| formula | symmetry | system | functional | remark | lattice constant a [Å] | lattice constant b [Å] | lattice constant c [Å] | mean distance from the doped site to its 6 nearest neighbours [Å] | change in volume per atom [%] |
|---|---|---|---|---|---|---|---|---|---|
| wolframite-type NiMoO4 | P2/c | Fe substituting for Mo, 1 in 4 | r2SCAN meta-GGA | not the ground state | 4.485 | 5.556 | 4.845 | 1.889 | -4.063 |